DFT results

r2SCAN gives MgAg6In in P4/mmm a real permittivity ε′ at 633 nm of -12 and an imaginary relative permittivity (2nk) at 633 nm of 7.6.

r2SCAN predicts that Pt3CuZn2 in P4/mmm has a real permittivity ε′ at 633 nm of -4.4 and an imaginary relative permittivity (2nk) at 633 nm of 17.

r2SCAN+rVV10 gives Sr2MgPd4Bi3 in P-4m2 a real permittivity ε′ at 633 nm of -5.1 and an imaginary relative permittivity (2nk) at 633 nm of 11.

r2SCAN gives Th6RuSn2 in P-62m a real permittivity ε′ at 633 nm of -12 and an imaginary relative permittivity (2nk) at 633 nm of 22.